Relaxed structures from a DFT study of these cases:
- an N vacancy with added 2 H near the interface of Al2O3 on GaN(0001)
- an N vacancy near the interface of Al2O3 on GaN(0001)

They can include metastable forms and reference structures, such as a clean host or a free molecule. Learned potentials proposed many of the starting structures, and made any amorphous part.

A periodic cell (Al52Ga75H6N74O79, charge +5), relaxed in r2SCAN:
286
Lattice="11.4785 0 0 -0.4415 11.47 0 -0.3313 -0.3754 23.6772" pbc="T T T"
N 7.904 5.516 0.033
N 8.779 2.475 0.118
N 2.569 4.025 0.105
N 7.009 8.571 0.148
N 0.841 10.099 0.065
N 6.579 0.197 0.231
N 0.374 1.709 0.195
N 10.992 4.8 0.186
N 4.786 6.282 0.185
N 3.95 9.372 0.218
N 1.717 7.082 0.28
N 10.091 7.848 0.295
N 9.199 10.904 0.299
Ga 5.208 1.51 0.682
Ga 2.193 2.208 0.701
Ga 7.401 3.763 0.68
Ga 2.59 10.65 0.746
Ga 8.336 0.75 0.847
Ga 10.506 3.015 0.788
Ga 4.36 4.486 0.755
Ga 1.268 5.269 0.826
Ga 9.601 6.033 0.812
Ga 6.598 6.777 0.769
Ga 3.514 7.589 0.835
Ga 5.721 9.855 0.819
Ga 11.005 11.363 0.799
Ga 0.376 8.379 0.856
Ga 8.722 9.103 0.882
N 11.401 -0.036 2.747
N 5.2 1.499 2.668
N 2.117 2.251 2.671
N 10.506 3.019 2.735
N 7.408 3.786 2.68
N 4.325 4.537 2.711
N 6.548 6.841 2.731
N 2.552 10.683 2.71
N 8.299 0.745 2.777
N 1.238 5.322 2.779
N 9.611 6.073 2.757
N 3.445 7.611 2.789
N 0.364 8.382 2.81
N 8.732 9.145 2.809
N 5.67 9.912 2.756
Ga 6.519 0.243 3.35
Ga 3.445 1 3.323
Ga 5.654 3.27 3.325
Ga 2.569 4.02 3.325
Ga 4.788 6.315 3.329
Ga 3.891 9.431 3.329
Ga 0.359 1.756 3.352
Ga 8.724 2.536 3.359
Ga 10.928 4.803 3.352
Ga 7.845 5.554 3.361
Ga 1.682 7.101 3.398
Ga 10.047 7.856 3.372
Ga 6.964 8.624 3.392
Ga 0.805 10.188 3.378
Ga 9.181 10.94 3.384
N 6.498 0.272 5.308
N 3.408 1.03 5.294
N 0.323 1.795 5.331
N 8.702 2.551 5.327
N 5.622 3.312 5.293
N 2.539 4.051 5.29
N 10.889 4.832 5.313
N 7.837 5.6 5.328
N 4.769 6.352 5.293
N 10.014 7.89 5.337
N 6.941 8.67 5.348
N 3.864 9.471 5.289
N 0.76 10.226 5.343
N 9.153 10.963 5.352
N 1.645 7.127 5.459
Ga 3.513 7.683 5.829
Ga 8.252 0.771 5.941
Ga 5.172 1.539 5.92
Ga 2.092 2.289 5.941
Ga 10.454 3.059 5.941
Ga 7.374 3.825 5.939
Ga 4.296 4.578 5.906
Ga 1.173 5.246 5.868
Ga 6.525 6.88 5.938
Ga 0.253 8.473 5.884
Ga 5.628 9.972 5.933
Ga 2.538 10.73 5.923
Ga 11.341 0.028 5.961
Ga 9.586 6.111 5.965
Ga 8.704 9.179 5.959
Ga 1.653 7.132 7.776
N 3.433 7.707 7.822
N 8.222 0.784 7.919
N 5.128 1.571 7.878
N 2.054 2.358 7.929
N 10.434 3.11 7.916
N 7.346 3.859 7.902
N 4.245 4.629 7.871
N 1.14 5.335 7.897
N 9.575 6.15 7.947
N 6.491 6.93 7.902
N 0.298 8.441 7.931
N 8.718 9.185 7.936
N 5.593 9.998 7.897
N 2.502 10.757 7.887
N 11.319 0.043 7.963
Ga 4.715 6.408 8.442
Ga 6.437 0.32 8.544
Ga 3.378 1.073 8.515
Ga 0.282 1.863 8.499
Ga 8.664 2.575 8.511
Ga 5.568 3.349 8.488
Ga 2.506 4.145 8.538
Ga 7.794 5.641 8.525
Ga 6.92 8.734 8.504
Ga 3.828 9.488 8.482
Ga 0.759 10.234 8.486
Ga 9.079 10.977 8.53
Ga 10.854 4.874 8.581
Ga 10.022 7.912 8.6
H 1.443 7.705 9.813
N 5.506 3.39 10.433
N 4.654 6.46 10.375
N 3.769 9.521 10.435
N 6.363 0.387 10.516
N 3.299 1.116 10.478
N 0.237 1.9 10.521
N 8.635 2.596 10.451
N 7.747 5.678 10.494
N 6.887 8.802 10.462
N 0.714 10.289 10.474
N 2.445 4.27 10.571
N 10.82 4.9 10.627
N 10.02 7.921 10.602
N 9.066 10.988 10.567
O 1.567 7.406 10.732
Ga 11.273 0.102 10.796
Ga 7.287 3.868 11.013
Ga 6.413 6.984 10.967
Ga 2.022 2.414 11.073
Ga 4.285 4.711 11.075
Ga 3.566 7.795 11.141
Ga 5.545 10.071 11.097
Ga 2.48 10.799 11.088
Ga 8.142 0.845 11.167
Ga 5.024 1.662 11.16
Ga 10.321 3.083 11.18
Ga 1.054 5.42 11.193
Ga 8.624 9.191 11.181
Ga 9.464 6.145 11.277
Ga 0.069 8.745 11.38
H 8.093 0.803 12.704
O 7.162 3.471 12.807
O 6.264 7.362 12.76
O 1.777 2.584 12.91
O 4.615 4.805 12.921
O 0.856 6.412 12.872
H 1.689 6.934 12.921
O 3.583 7.513 12.941
O 5.152 10.039 12.905
O 4.541 1.997 12.995
O 8.818 8.693 13.025
O 2.45 10.802 12.951
O 10.171 2.829 13.086
O 9.029 6.039 13.092
O 0.04 9.461 13.101
Al 7.775 7.329 13.625
Al 5.515 3.353 13.721
Al 0.277 2.42 13.87
Al 8.402 2.776 13.933
Al 5.132 8.434 13.862
O 0.066 0.596 14.028
Al 3.908 6.057 13.971
Al 3.974 10.907 14.008
Al 1.055 10.838 14.09
Al 10.209 8.924 14.151
Al 2.992 2.316 14.256
Al 0.539 6.275 14.733
O 8.61 1.157 14.759
O 6.753 8.697 14.837
O 11.021 4.816 14.877
Al 9.245 5.471 14.864
O 2.368 6.035 14.87
O 3.001 0.631 15.02
O 6.616 2.724 14.997
O 4.103 3.554 15.017
O 10.54 7.426 15.036
O 4.03 9.391 14.998
O 7.677 6.329 15.112
O 5.009 6.839 15.067
O 5.402 0.385 15.178
Al 10.141 0.364 15.171
O 9.384 10.107 15.207
O 1.376 2.626 15.289
O 8.699 3.851 15.302
Al 6.979 0.987 15.564
O 0.882 10.002 15.562
Al 7.84 9.58 15.926
Al 6.499 7.3 16.048
Al 4.139 0.644 16.448
O 10.683 1.254 16.589
Al 7.431 3.443 16.615
Al 2.443 6.34 16.631
O 7.103 10.973 16.582
Al 4.42 3.851 16.733
Al -0.354 4.807 16.684
O 0.707 6.183 16.683
Al 4.04 9.066 16.709
Al 0.867 1.922 16.808
O 9.597 5.733 16.898
O 2.544 8.084 16.93
O 8.123 8.149 16.892
Al 1.076 9.209 17.043
Al 9.769 7.505 17.112
O 6.861 1.802 17.181
O 4.052 2.202 17.325
O 6.048 4.424 17.324
O 5.39 8.023 17.329
O 0.08 3.362 17.542
O 3.3 5.058 17.458
O -0.587 8.812 17.5
O 3.975 10.695 17.493
O 8.772 3.598 17.883
Al 9.901 2.253 17.965
Al 7.34 0.417 18.091
O 1.773 1.182 18.071
O 8.859 0.972 18.626
O 1.694 9.804 18.613
Al 9.115 5.232 18.708
Al 3.473 2.259 19.049
O 9.778 7.117 18.965
Al 5.167 7.652 19.066
Al 5.961 4.631 19.225
Al 10.361 9.226 19.184
O 6.003 10.886 19.24
Al 1.666 -0.094 19.323
O 10.838 4.912 19.32
O 2.216 3.564 19.358
Al 3.028 5.23 19.402
O 4.732 5.982 19.37
O 1.752 6.559 19.377
O 3.845 8.77 19.428
O 8.784 10.023 19.413
Al 4.19 10.612 19.424
O -0.489 10.915 19.351
O 10.838 2.038 19.505
Al 0.41 3.445 19.513
O 3.521 0.569 19.69
O 4.893 3.263 19.656
O 7.605 5.156 19.676
Al 2.041 8.357 19.703
Al 10.044 0.4 19.771
Al -0.123 6.593 19.824
O 6.576 8.124 19.92
Al 7.174 9.726 19.892
O 0.193 8.393 20.115
O 1.679 -0.308 21.198
O 6.804 2.085 21.316
O 3.126 5.11 21.291
O 9.393 0.616 21.431
O 0.599 3.66 21.353
O 4.075 10.576 21.363
O 5.869 4.773 21.512
O 10.801 6.255 21.538
O 2.115 8.595 21.503
O 3.488 2.29 21.561
Al 5.321 2.938 21.602
O 9.04 3.845 21.575
Al 3.269 0.443 21.721
Al 7.668 5.128 21.666
O 8.077 6.918 21.707
O 4.901 7.621 21.736
O 10.101 9.25 21.745
O 7.284 9.775 21.656
Al 0.553 9.563 21.81
Al 8.406 2.125 21.914
Al 2.311 3.636 21.91
Al 6.694 8.074 21.889
Al 10.655 4.503 22.014
Al 4.542 5.889 22.009
Al 9.687 7.51 22.142
Al 3.737 8.972 22.05
Al 8.82 10.459 22.166
H 6.281 -0.208 22.887
H 0.011 1.311 22.851
H 1.387 6.74 22.936
N 3.146 0.532 23.67
N 5.314 2.888 23.65

A periodic cell (Al52Ga75H6N74O79, charge +5), relaxed in r2SCAN:
286
Lattice="11.4785 0 0 -0.4415 11.47 0 -0.3313 -0.3754 23.6772" pbc="T T T"
N 3.478 0.916 0.003
N 7.902 5.522 0.034
N 8.779 2.482 0.124
N 2.567 4.034 0.107
N 0.845 10.115 0.062
N 6.579 0.203 0.24
N 0.374 1.72 0.209
N 10.99 4.808 0.186
N 4.787 6.286 0.177
N 7.006 8.577 0.153
N 3.949 9.382 0.213
N 1.716 7.089 0.264
N 10.091 7.851 0.279
N 9.204 10.908 0.303
Ga 5.208 1.518 0.694
Ga 2.194 2.22 0.717
Ga 7.398 3.77 0.69
Ga 10.505 3.026 0.803
Ga 4.355 4.497 0.769
Ga 1.267 5.279 0.829
Ga 9.602 6.042 0.821
Ga 6.592 6.783 0.779
Ga 3.514 7.597 0.831
Ga 0.375 8.389 0.847
Ga 5.715 9.86 0.831
Ga 2.592 10.657 0.762
Ga 11.008 11.371 0.813
Ga 8.337 0.754 0.853
Ga 8.725 9.104 0.886
N 5.196 1.507 2.676
N 2.115 2.264 2.687
N 10.503 3.031 2.749
N 7.402 3.792 2.686
N 4.314 4.548 2.726
N 6.535 6.843 2.74
N 2.55 10.684 2.725
N 11.4 -0.032 2.757
N 8.295 0.749 2.783
N 1.233 5.327 2.765
N 9.61 6.078 2.766
N 3.442 7.618 2.77
N 0.356 8.392 2.785
N 8.729 9.145 2.812
N 5.66 9.914 2.768
Ga 3.439 1.005 3.333
Ga 5.645 3.28 3.334
Ga 6.512 0.246 3.356
Ga 0.357 1.762 3.361
Ga 8.721 2.543 3.366
Ga 2.554 4.041 3.354
Ga 10.939 4.817 3.378
Ga 7.84 5.561 3.367
Ga 4.768 6.332 3.356
Ga 1.675 7.11 3.39
Ga 10.056 7.864 3.386
Ga 6.959 8.627 3.397
Ga 3.88 9.419 3.355
Ga 0.798 10.179 3.394
Ga 9.178 10.942 3.387
N 6.487 0.269 5.314
N 3.399 1.038 5.303
N 0.317 1.791 5.337
N 8.699 2.556 5.334
N 5.612 3.317 5.304
N 2.512 4.083 5.324
N 10.909 4.848 5.343
N 7.821 5.605 5.333
N 4.732 6.374 5.325
N 10.026 7.893 5.348
N 3.845 9.447 5.32
N 1.633 7.137 5.358
N 6.935 8.67 5.352
N 0.751 10.204 5.357
N 9.144 10.964 5.354
Ga 8.245 0.771 5.939
Ga 5.164 1.54 5.925
Ga 2.082 2.308 5.941
Ga 10.46 3.069 5.938
Ga 7.367 3.828 5.941
Ga 4.282 4.587 5.915
Ga 1.187 5.349 5.948
Ga 6.498 6.884 5.941
Ga 3.41 7.663 5.906
Ga 0.298 8.419 5.938
Ga 5.611 9.963 5.932
Ga 2.525 10.73 5.92
Ga 11.341 0.015 5.953
Ga 9.577 6.115 5.96
Ga 8.705 9.173 5.95
N 8.21 0.78 7.92
N 5.125 1.567 7.888
N 2.049 2.36 7.934
N 10.431 3.105 7.916
N 7.34 3.852 7.91
N 4.242 4.623 7.887
N 9.55 6.141 7.942
N 6.469 6.925 7.912
N 3.363 7.699 7.895
N 0.268 8.447 7.935
N 8.692 9.181 7.929
N 5.58 9.997 7.9
N 2.49 10.764 7.888
N 11.307 0.042 7.961
N 1.141 5.397 7.973
Ga 4.691 6.409 8.44
Ga 1.603 7.195 8.403
Ga 6.431 0.312 8.549
Ga 3.373 1.072 8.512
Ga 0.278 1.854 8.486
Ga 8.662 2.566 8.502
Ga 5.565 3.343 8.49
Ga 2.495 4.148 8.535
Ga 7.777 5.637 8.526
Ga 6.901 8.728 8.499
Ga 3.816 9.495 8.472
Ga 0.745 10.231 8.469
Ga 9.07 10.968 8.511
Ga 10.841 4.872 8.567
Ga 9.994 7.907 8.573
N 5.519 3.376 10.447
N 4.623 6.455 10.393
N 3.757 9.517 10.434
N 6.361 0.363 10.536
N 3.311 1.103 10.489
N 0.248 1.863 10.513
N 8.646 2.57 10.45
N 7.723 5.662 10.508
O 1.567 7.283 10.542
N 6.873 8.783 10.461
N 0.721 10.265 10.466
N 9.066 10.955 10.546
N 2.451 4.243 10.571
N 10.81 4.877 10.606
N 10.008 7.883 10.577
Ga 11.271 0.062 10.772
Ga 7.303 3.841 11.007
Ga 6.38 6.977 10.961
Ga 3.424 7.763 10.996
Ga 2.027 2.402 11.05
Ga 10.349 3.066 11.13
Ga 4.282 4.696 11.063
Ga 1.056 5.438 11.112
Ga 8.627 9.157 11.143
Ga 5.529 10.04 11.109
Ga 2.476 10.792 11.078
Ga 8.153 0.809 11.157
Ga 5.031 1.651 11.161
Ga 0.157 8.615 11.224
Ga 9.458 6.115 11.262
H 8.169 0.746 12.694
O 7.237 3.384 12.822
O 6.226 7.336 12.764
O 1.824 2.556 12.893
O 4.72 4.828 12.886
O 0.814 6.311 12.869
H 1.685 6.742 12.92
O 3.486 7.561 12.926
O 5.121 9.995 12.915
O 4.559 2.057 13.023
O 8.761 8.626 12.987
O 0.033 9.335 13.034
O 2.425 10.746 12.962
O 10.252 2.823 13.063
O 9.023 5.978 13.092
H 2.917 8.168 13.432
Al 7.756 7.246 13.587
Al 5.608 3.37 13.671
Al 0.337 2.345 13.834
Al 8.578 2.778 13.857
Al 5.176 8.394 13.883
O 0.05 0.537 13.966
Al 0.943 10.695 13.961
Al 3.961 10.889 14.034
Al 10.158 8.85 14.065
Al 3.039 2.334 14.239
Al 3.944 5.664 14.253
O 8.627 1.201 14.737
Al 0.496 6.242 14.744
O 10.99 4.792 14.943
Al 9.228 5.453 14.9
O 2.332 6.096 14.899
O 6.721 8.688 14.86
O 3.178 0.698 15.007
O 4.011 3.853 14.989
O 10.517 7.409 15.024
O 3.976 9.318 14.974
O 6.424 2.777 15.119
O 7.654 6.313 15.103
O 5.004 6.781 15.071
O 9.382 10.075 15.122
O 5.525 0.268 15.164
Al 10.137 0.335 15.153
O 1.409 2.572 15.26
O 8.638 3.828 15.264
O 0.941 10.055 15.532
Al 7.017 1.021 15.558
Al 7.849 9.569 15.899
Al 6.5 7.288 16.064
Al 4.274 0.671 16.425
O 10.707 1.219 16.566
Al 7.404 3.449 16.62
O 7.222 11.004 16.57
Al 4.456 3.911 16.745
O 0.655 6.208 16.713
Al 2.383 6.378 16.69
Al 4.029 9.071 16.715
Al 0.89 1.901 16.788
Al -0.389 4.818 16.758
O 9.547 5.747 16.882
O 2.517 8.116 16.943
O 8.124 8.146 16.876
Al 1.071 9.266 17.026
Al 9.778 7.52 17.094
O 6.881 1.788 17.197
O 4.082 2.247 17.26
O 5.377 8.019 17.323
O 6.068 4.467 17.362
O 0.092 3.332 17.513
O 3.305 5.102 17.455
O -0.595 8.856 17.463
O 4.015 10.712 17.475
Al 9.927 2.254 17.95
O 8.796 3.603 17.852
Al 7.391 0.403 18.089
O 1.806 1.227 18.085
O 8.886 0.995 18.638
O 1.7 9.844 18.595
Al 9.101 5.248 18.694
O 9.786 7.133 18.936
Al 3.46 2.266 18.992
Al 5.167 7.665 19.07
O 10.868 4.937 19.217
Al 10.374 9.255 19.163
O 6.029 10.885 19.229
Al 1.686 -0.065 19.328
O 2.224 3.587 19.33
Al 5.961 4.644 19.274
O -0.473 10.943 19.34
Al 3.039 5.242 19.41
O 4.734 6 19.384
O 1.77 6.579 19.351
O 3.85 8.796 19.408
O 8.796 10.038 19.402
Al 4.214 10.635 19.424
O 10.856 2.058 19.505
Al 0.427 3.46 19.496
O 4.874 3.272 19.638
O 3.547 0.591 19.674
O 7.62 5.158 19.684
Al 2.045 8.385 19.682
Al 10.065 0.426 19.785
Al -0.116 6.61 19.79
O 6.584 8.129 19.914
Al 7.193 9.725 19.894
O 0.201 8.405 20.076
O 1.691 -0.283 21.194
O 6.804 2.1 21.316
O 0.605 3.695 21.332
O 3.125 5.12 21.29
O 9.402 0.625 21.439
O 4.083 10.592 21.359
O 5.871 4.777 21.487
O 10.789 6.251 21.494
O 2.116 8.62 21.484
O 3.488 2.302 21.574
Al 5.313 2.938 21.611
O 9.048 3.85 21.572
Al 3.279 0.461 21.733
Al 7.676 5.134 21.679
O 8.077 6.925 21.704
O 4.901 7.636 21.728
O 10.118 9.259 21.734
O 7.301 9.776 21.655
Al 0.563 9.588 21.817
Al 8.406 2.133 21.923
Al 2.312 3.648 21.919
Al 6.696 8.082 21.899
Al 10.658 4.51 22.022
Al 4.544 5.9 22.005
Al 9.692 7.515 22.128
Al 3.737 8.988 22.051
Al 8.834 10.464 22.172
H 6.278 -0.205 22.896
H 0.011 1.321 22.865
H 1.389 6.741 22.921
N 5.312 2.898 23.655

A periodic cell (Al52Ga75H6N74O79, charge +5), relaxed in r2SCAN:
286
Lattice="11.4785 0 0 -0.4415 11.47 0 -0.3313 -0.3754 23.6772" pbc="T T T"
N 3.473 0.918 0.002
N 7.9 5.527 0.035
N 8.778 2.482 0.126
N 2.57 4.032 0.117
N 0.84 10.12 0.064
N 6.576 0.204 0.245
N 0.372 1.719 0.211
N 10.989 4.811 0.172
N 4.787 6.289 0.179
N 7.002 8.583 0.156
N 3.945 9.386 0.218
N 1.716 7.091 0.267
N 10.085 7.861 0.296
N 9.197 10.916 0.306
Ga 5.204 1.518 0.694
Ga 2.19 2.219 0.723
Ga 7.398 3.772 0.687
Ga 10.507 3.031 0.797
Ga 4.357 4.497 0.771
Ga 1.262 5.278 0.824
Ga 9.604 6.041 0.816
Ga 6.592 6.785 0.779
Ga 3.513 7.597 0.833
Ga 0.375 8.39 0.85
Ga 5.711 9.861 0.837
Ga 2.586 10.658 0.765
Ga 11.003 11.371 0.817
Ga 8.333 0.757 0.862
Ga 8.72 9.112 0.893
N 5.196 1.495 2.679
N 2.117 2.25 2.693
N 10.508 3.017 2.747
N 7.403 3.78 2.685
N 4.319 4.537 2.727
N 6.539 6.834 2.741
N 2.549 10.674 2.729
N 11.402 -0.044 2.764
N 8.295 0.738 2.792
N 1.236 5.315 2.762
N 9.613 6.066 2.762
N 3.446 7.609 2.772
N 0.36 8.383 2.789
N 8.73 9.139 2.82
N 5.66 9.904 2.773
Ga 3.44 0.991 3.341
Ga 5.648 3.266 3.336
Ga 6.512 0.234 3.362
Ga 0.358 1.747 3.368
Ga 8.725 2.533 3.366
Ga 2.556 4.027 3.35
Ga 10.942 4.804 3.372
Ga 7.844 5.549 3.362
Ga 4.772 6.319 3.354
Ga 1.679 7.097 3.389
Ga 10.059 7.851 3.381
Ga 6.96 8.617 3.4
Ga 3.88 9.409 3.359
Ga 0.8 10.168 3.401
Ga 9.182 10.933 3.397
N 6.49 0.245 5.323
N 3.402 1.009 5.314
N 8.704 2.532 5.335
N 5.615 3.289 5.308
N 2.519 4.055 5.319
N 10.915 4.821 5.335
N 7.829 5.579 5.327
N 4.741 6.349 5.322
N 10.033 7.867 5.343
N 3.85 9.43 5.325
N 0.324 1.761 5.354
N 1.642 7.112 5.357
N 6.939 8.649 5.356
N 0.758 10.181 5.368
N 9.156 10.942 5.371
Ga 8.248 0.748 5.939
Ga 5.165 1.514 5.934
Ga 2.092 2.284 5.949
Ga 10.465 3.046 5.937
Ga 7.371 3.803 5.939
Ga 4.286 4.562 5.912
Ga 1.193 5.32 5.939
Ga 6.509 6.857 5.933
Ga 3.422 7.641 5.901
Ga 0.304 8.391 5.938
Ga 8.713 9.143 5.947
Ga 5.614 9.938 5.943
Ga 2.529 10.703 5.94
Ga 11.354 -0.016 5.976
Ga 9.587 6.087 5.955
N 8.213 0.745 7.921
N 5.121 1.529 7.902
N 2.064 2.328 7.945
N 10.439 3.069 7.914
N 7.344 3.814 7.908
N 4.247 4.589 7.886
N 1.151 5.354 7.946
N 9.565 6.1 7.933
N 6.49 6.885 7.901
N 3.39 7.671 7.881
N 0.28 8.399 7.929
N 8.705 9.139 7.922
N 5.588 9.962 7.921
N 2.494 10.724 7.918
N 11.329 -0.009 8.022
Ga 4.713 6.376 8.424
Ga 1.63 7.146 8.376
Ga 3.372 1.033 8.541
Ga 0.293 1.832 8.485
Ga 8.67 2.532 8.496
Ga 5.567 3.308 8.488
Ga 2.498 4.122 8.544
Ga 7.796 5.597 8.521
Ga 6.918 8.683 8.493
Ga 3.823 9.457 8.496
Ga 0.769 10.15 8.517
Ga 9.06 10.923 8.502
Ga 6.434 0.284 8.559
Ga 10.86 4.837 8.57
Ga 10.007 7.862 8.574
N 8.651 2.525 10.444
N 5.517 3.332 10.446
N 4.67 6.41 10.372
O 1.667 7.209 10.391
N 3.293 1.057 10.53
N 0.26 1.814 10.513
N 7.748 5.606 10.502
N 6.908 8.728 10.453
N 3.763 9.476 10.482
N 9.069 10.909 10.537
Ga 11.295 -0.007 10.645
N 6.36 0.331 10.557
N 2.449 4.223 10.587
N 10.838 4.826 10.601
N 10.012 7.816 10.566
N 0.73 10.12 10.565
Ga 7.307 3.797 10.989
Ga 4.286 4.664 11.046
Ga 6.419 6.922 10.959
Ga 3.46 7.692 10.983
Ga 2.019 2.386 11.072
Ga 10.357 3.023 11.114
Ga 8.667 9.106 11.137
Ga 5.567 9.983 11.069
Ga 8.168 0.768 11.154
Ga 5.015 1.625 11.183
Ga 1.072 5.459 11.164
Ga 2.468 10.745 11.154
Ga 9.482 6.057 11.271
Ga 0.231 8.309 11.284
O 0.611 6.656 12.598
H -0.083 10.228 12.628
H 8.195 0.728 12.693
O 7.22 3.371 12.81
O 6.264 7.27 12.763
O 1.776 2.627 12.917
O 4.709 4.836 12.868
O 3.583 7.457 12.933
O 5.243 9.898 12.894
O 4.497 2.122 13.045
O 8.774 8.648 13.012
O -0.024 9.349 13.018
O 10.206 2.817 13.06
O 9.023 5.979 13.106
O 2.514 10.852 13.093
H 2.812 7.841 13.379
Al 7.779 7.25 13.614
Al 5.594 3.41 13.658
Al 0.287 2.49 13.874
Al 8.534 2.747 13.855
Al 5.204 8.29 13.881
Al 4.133 10.744 13.963
O 0.135 0.643 14.084
Al 10.124 8.938 14.128
Al 3.89 5.743 14.168
Al 3 2.519 14.254
Al 0.454 6.382 14.36
Al 1.309 11.239 14.402
O 8.573 1.177 14.75
O 11.034 4.908 14.807
O 2.227 6.145 14.806
O 6.759 8.628 14.849
Al 9.207 5.406 14.888
O 3.977 3.934 14.991
O 10.601 7.508 15.005
O 4.072 9.292 14.984
O 5.353 0.379 15.111
O 6.419 2.807 15.1
O 7.642 6.258 15.108
O 4.992 6.755 15.079
Al 10.136 0.404 15.18
O 2.911 0.913 15.167
O 9.358 10.151 15.165
O 1.328 2.82 15.294
O 8.683 3.774 15.273
Al 6.929 1.025 15.542
O 0.975 10.095 15.582
Al 7.832 9.563 15.918
Al 6.514 7.248 16.078
Al 4.164 0.728 16.456
O 7.068 10.969 16.531
O 10.7 1.32 16.562
Al 7.377 3.453 16.624
Al -0.295 4.878 16.606
Al 2.313 6.412 16.613
Al 4.42 3.993 16.747
Al 4.051 9.077 16.73
Al 0.874 2.03 16.806
O 9.592 5.712 16.82
O 8.186 8.123 16.843
O 0.626 6.285 16.885
O 2.534 8.136 16.916
Al 1.082 9.256 17.049
Al 9.865 7.487 17.063
O 6.823 1.784 17.177
O 4.056 2.319 17.267
O 5.409 8.027 17.325
O 6.048 4.498 17.354
O 3.262 5.173 17.429
O 3.986 10.742 17.448
O 0.035 3.437 17.532
O -0.595 8.887 17.455
Al 9.892 2.31 17.946
O 8.72 3.618 17.875
Al 7.353 0.4 18.062
O 1.78 1.262 18.061
O 8.875 0.981 18.564
O 1.699 9.858 18.611
Al 9.114 5.251 18.689
O 9.802 7.111 18.896
Al 3.464 2.31 19.017
Al 5.162 7.672 19.073
Al 10.363 9.277 19.14
O 6.007 10.892 19.222
Al 1.666 -0.037 19.312
O 2.208 3.619 19.317
Al 5.961 4.664 19.283
O -0.491 10.966 19.318
O 10.797 4.918 19.384
Al 3.006 5.284 19.405
O 4.717 6.007 19.379
O 1.752 6.604 19.425
O 3.842 8.807 19.385
O 8.777 10.044 19.386
Al 4.189 10.648 19.422
O 10.826 2.077 19.484
Al 0.4 3.485 19.519
O 3.529 0.612 19.649
O 4.89 3.28 19.649
O 7.617 5.191 19.683
Al 2.027 8.401 19.702
Al 10.038 0.441 19.752
Al -0.128 6.617 19.807
O 6.574 8.142 19.921
Al 7.177 9.74 19.898
O 0.174 8.432 20.079
O 1.671 -0.259 21.184
O 6.8 2.101 21.317
O 3.125 5.12 21.294
O 4.06 10.605 21.348
O 9.384 0.638 21.414
O 0.609 3.675 21.354
O 5.871 4.792 21.486
O 10.805 6.296 21.535
O 2.104 8.65 21.492
O 3.481 2.307 21.56
Al 5.314 2.947 21.609
O 9.035 3.861 21.582
Al 3.259 0.471 21.734
Al 7.677 5.151 21.673
O 8.077 6.944 21.71
O 4.889 7.647 21.727
O 10.103 9.283 21.746
O 7.288 9.793 21.657
Al 0.543 9.608 21.813
Al 8.401 2.146 21.924
Al 2.312 3.654 21.931
Al 6.69 8.094 21.901
Al 10.656 4.531 21.995
Al 4.538 5.907 22.007
Al 9.689 7.539 22.147
Al 3.727 9.001 22.057
Al 8.822 10.486 22.173
H 6.281 -0.202 22.901
H 0.017 1.321 22.867
H 1.381 6.745 22.924
N 5.31 2.898 23.653
